First-principles data

## TaS2, point defect Se_S in a sheet, substitution level 1/24
GGA-PBEsol results
substitution energy: 0.43 eV